Computed values

orthorhombic IrIn₂O₆ (iridium indium oxide) (space group Pnnm) by DFT (PBEsol) → Debye temperature from elastic constants 332.3 K
orthorhombic VSnO₄ (vanadium tin oxide) (space group Cmmm) by vdW-DF2 → Debye temperature from elastic constants 613.2 K
monoclinic La₅Pb₂O₁₂ (lanthanum lead oxide) (space group C2/m) by DFT (PBEsol) → Debye temperature from elastic constants 328.0 K
tetragonal SnGeSe₄ (space group P-42c) by DFT (PBEsol) → Debye temperature from elastic constants 146.4 K
SrSiAs2 (space group I-42d) by DFT (PBEsol) → Debye temperature from elastic constants 243.6 K
monoclinic CoBiS₂ (cobalt bismuth sulfide) (space group C2/m) by DFT (PBEsol) → Debye temperature from elastic constants 240.7 K
monoclinic La-Pd compound LaPd (space group P2₁/m) by DFT (r2SCAN) → Debye temperature from elastic constants 172.8 K
tetragonal Sr₄CaTe₅ (strontium calcium telluride) (space group I4/mmm) by DFT (PBEsol) → Debye temperature from elastic constants 216.3 K
SrCaMo2O8 (space group I-4) by DFT (r2SCAN) → Debye temperature from elastic constants 402.3 K
tetragonal Ba-Sr-Ga compound Ba₂SrGa (space group P4/mmm) by DFT (PBEsol) → Debye temperature from elastic constants 153.8 K
InGa4As4Sb (space group Imm2) by PET-OMAD-S (machine-learned potential) → Debye temperature from elastic constants 271.8 K
tetragonal Co-Ni-Ga compound CoNi₅Ga₂ (space group I4/mmm) by DFT (PBEsol) → Debye temperature from elastic constants 445.4 K
Nb7WCo16 (space group P-43m) by SevenNet-l3i5 (machine-learned potential) → Debye temperature from elastic constants 371.7 K
thortveitite-type cadmium pyrovanadate by DFT (PBEsol) → Debye temperature from elastic constants 337.8 K
orthorhombic V-Ni-Zn compound VNi₂Zn (space group Cmmm) by hybrid DFT (HSE06) → Debye temperature from elastic constants 480.2 K
orthorhombic SrCaMgPBi (space group Cmc2₁) by SevenNet-l3i5 (machine-learned potential) → Debye temperature from elastic constants 208.4 K
monoclinic Rb₂NaLiCu₂As₂ (space group Pm) by PET-MAD-S 1.6 (machine-learned potential) → Debye temperature from elastic constants 195.4 K
rhombohedral Co-Pt-Cu compound CoPtCu₁₂ (space group R-3) by MACE-MPA-0 (machine-learned potential) (remark: not the ground state) → Debye temperature from elastic constants 329.0 K
orthorhombic Nb-W-Mo compound Nb₂WMo₄ (space group Fmm2) by DFT (PBEsol) → Debye temperature from elastic constants 405.4 K
PdNi2Sn4 (space group C2/m) by DFT (PBEsol) → Debye temperature from elastic constants 293.8 K
orthorhombic Ti-V compound TiV₅ (space group Cmmm) by DFT (PBEsol) → Debye temperature from elastic constants 328.9 K
BaPd2Al5 (space group Immm) by DFT (PBEsol) → Debye temperature from elastic constants 368.5 K
monoclinic LaHfNbN₃ (lanthanum hafnium niobium nitride) (space group P2₁/m) by DFT (PBEsol) → Debye temperature from elastic constants 505.7 K
Ti2Pd2GaBi (space group I-42d) by DFT (PBEsol) → Debye temperature from elastic constants 287.8 K
Ti5Cu2Ni (space group I4/mmm) by MACE-MPA-0 (machine-learned potential) → Debye temperature from elastic constants 351.2 K
rhombohedral Zn₂Ta₃NbN₈ (zinc tantalum niobium nitride) (space group R-3m) by DFT (PBEsol) → Debye temperature from elastic constants 533.8 K
trigonal Hf-V-Mo-W compound HfV₈Mo₂W (space group P3m1) by PET-OMat-S (machine-learned potential) → Debye temperature from elastic constants 361.2 K
monoclinic Fe-Pt-Co compound Fe₂PtCo₆ (space group C2/m) by MACE-MPA-0 (machine-learned potential) → Debye temperature from elastic constants 402.6 K
monoclinic V₂Se₃ (vanadium selenide) (space group P2₁/m) by DFT (r2SCAN) → Debye temperature from elastic constants 301.0 K
monoclinic Ag-Sn compound Ag₇Sn₃ (space group C2/m) by DFT (PBEsol) → Debye temperature from elastic constants 173.2 K
monoclinic SrZn₄O₅ (strontium zinc oxide) (space group C2/m) by rigid-ion Morse (force field) → Debye temperature from elastic constants 476.6 K
monoclinic Pd₈Al₂Sb (palladium aluminum antimonide) (space group C2/m) by DFT (PBEsol) → Debye temperature from elastic constants 276.0 K